Computed values

selenium (#152), point defect S$_\text{Se}$, site fraction 1/27 by PBE+D3 (remark: doubtful: it includes the strain energy of another functional's geometry) -> substitution energy 0.08 eV
ordered Na$_{0.75}$Li$_{1.25}$Se (#215) by DFT (PBE) -> ΔH$_f$ -1.14 eV per atom
niobium carbide (#216) by DFT (PBE) -> ΔH$_f$ -0.04 eV per atom [measured: NbC (cubic, Fm-3m): formation enthalpy = -138.1 kJ/mol (298 K)]
Hf$_3$C$_2$N (#139) by DFT (PBEsol) -> V/N 11.9 A^3/atom